{"formula": "Ru2SmB2", "sg": "Fddd", "xc": "r²SCAN", "reflectance at a wavelength of 450 nm [%]": 47, "reflectance at a wavelength of 550 nm [%]": 53, "reflectance at a wavelength of 633 nm [%]": 53, "reflectance at a wavelength of 650 nm [%]": 52}
{"formula": "Al6Ga2Mn", "sg": "P-62m", "xc": "r²SCAN", "reflectance at a wavelength of 450 nm [%]": 79, "reflectance at a wavelength of 550 nm [%]": 75, "reflectance at a wavelength of 633 nm [%]": 74, "reflectance at a wavelength of 650 nm [%]": 74}